Computed values

- GaAl3P4 [P-43m], Cd on Ga's site, an ordered alloy, with the pure elements as reservoirs: r²SCAN with HSE06 band edges (remark: not checked against measurements) defect formation enthalpy with the Fermi energy at midgap 1.22 eV, equilibrium charge state for a mid-gap Fermi level -1 e
- zircon-type HfSiO<sub>4</sub>, cadmium replacing hafnium (Cd<sub>Hf</sub>): DD-RSH-CAM (remark: a charge may not be stable) PL band width W(300 K) for electron capture by the -1 state 0.83 eV
- AlHI(ads) → AlI(ads) + H(ads) on Al-terminated Ni<sub>2</sub>Al<sub>3</sub>(10-11): optB88-vdW//rev-vdW-DF2 (remark: this method puts whole depositions too far uphill) Δ<sub>r</sub>E for separately adsorbed species -0.25 eV
- a shorted capacitor of polar (Pca21) Hf0.5Zr0.5O2 (001) between O-ended IrO2(100) electrodes, 8 cation planes thick, ordered alloy, rutile IrO2 strained to fit the film, abrupt single-domain model, polarization counted from cubic fluorite, with 1 O added for each outermost cation at its top interface, polarized toward the top interface, at the interface that the polarization points away from: r²SCAN+rVV10 (remark: not checked against measurements) areal density of O(film)–Ir(electrode) contacts 7.6 per nm², d<sub>min</sub>(O_film–Ir_electrode) 1.84 Å, mean contact distance between the film's oxygen and the electrode's iridium atoms 1.91 Å, areal density of Hf(film)–O(electrode) contacts 6.3 per nm², d<sub>min</sub>(Hf_film–O_electrode) 2.23 Å, mean contact distance between the film's hafnium and the electrode's oxygen atoms 2.49 Å